Computed values

free-standing monolayer h-BN with a Stone-Wales defect and one adsorbed Sc atom by r2SCAN+rVV10 (remark: not checked against measurements; the highest hop lies on one face, not in the crossing) => penetration barrier through the sheet from the most stable site 3.86 eV